* Ba1 Mn2 Sb2 in Fmmm: DFT (LDA) net magnetic moment 1.3 μB per atom
* Pb3SnO6 in R-3: TM computed band gap 1.0 eV
* Ni2Zn2Ge in P-3m1: DFT-HSE06 formation energy -0.2 eV per atom
* Ca1 O8 P2 Si1 in C2/m: DFT-PBEsol bulk modulus 95 GPa